{"formula": "amorphous 3:1:1 indium-gallium-zinc oxide", "case": "Zn atom (bonded to 4 O at 1.95 to 2.04 Å), defect-free, quenched sample 4", "xc": "r2SCAN with semicore states", "remark": "such values missed their lab check; a learned potential made the glass", "⁶⁷Zn NQCC (C_Q) [MHz]": -15.0}
{"formula": "clean (0001) surface of cobalt", "case": "C atom (bonded to H, O and 2 C) of intact adsorbed iPrOH, coverage 1.19 per nm²", "xc": "r2SCAN ΔSCF on r2SCAN+rVV10 geometries", "remark": "not checked against measurements", "core-level C 1s binding-energy shift (relative to C bonded to H, O and 2 C in gaseous iPrOH, after adding the adsorbate-free surface's work function) [eV]": -0.87, "initial-state part of the C 1s shift (relative to C bonded to H, O and 2 C in gaseous iPrOH, after adding the adsorbate-free surface's work function) [eV]": 1.49, "final-state (screening) part of the C 1s shift (relative to C bonded to H, O and 2 C in gaseous iPrOH, after adding the adsorbate-free surface's work function) [eV]": -2.36}
{"formula": "surface reaction CF₂C(O)O_ads → CFC(O)O_ads + F_ads on single-crystal Cu(111)", "xc": "rev-vdW-DF2", "breaking C-F bond distance at the TS [Å]": 2.15, "absolute value of the transition-state imaginary frequency, frozen slab [cm⁻¹]": 194, "q_ads(TS), net Bader charge [e]": -1.29, "zero-point energy contribution to the forward activation barrier [eV]": -0.06}
{"formula": "rutile TiO2", "case": "(001) film at +0.5% biaxial strain, space group P42/mnm, the ideal rutile cell's axes a ≤ b, single domain at 0 K and fixed strain", "xc": "LDA", "remark": "the same calculation in r2SCAN+rVV10 missed its lab check; undoped rutile TiO2 comes out much too soft", "Tr(ε_static)/3": 288, "static k value in the film thickness direction": 406, "zero-frequency relative permittivity along a": 229, "total (electronic + ionic) dielectric constant along b": 229, "static dielectric tensor component ε_cc": 406}